Crystal	Method	r<sub>max</sub>(Ti–Cl), adsorbate-internal bonds [angstrom]
Ti(CH3CH(CH2)CH3)(CH3)Cl2 adsorbed on Al-terminated γ-TiAl(110)	rev-vdW-DF2	2.50